DFT results

formula, case, method, remark, "log10 θeq of the intact molecule at 250 °C, neglecting reactions"
"dehydrated amorphous SiO₂ with 1.4 free OH groups per nm² and strained, exposed Si atoms", "(cyclopentadienyl)tris(dimethylamido)hafnium adsorbed, cell footprint 1.45 nm², gas pressure set to 10 Pa", transition-state theory on optB88-vdW//r2SCAN+rVV10, not checked against measurements; one patch of a glass that a learned potential made; the adsorbed molecule has a nearly broken bond; the slab has a lower form, 0.0